Computed values

At the optB88-vdW//rev-vdW-DF2 level, CH3CHCH2(ads) on Ni(111) (remark: the same calculation in rev-vdW-DF2 missed its lab check) shows a surface binding energy of the adsorbate, Eb (negative if bound) of -1.04 eV and a formation energy with CH4(g) and H2(g) as reference states of 1.76 eV.

According to HSE06-D3//r2SCAN+rVV10, H2O on β-Si3N4(0001) (6.0 F/nm², 6.0 NH/nm²) (molecularly adsorbed at 0.67 per nm²) (remark: not checked against measurements) has an adsorption energy, negative when adsorption is favourable of -0.39 eV.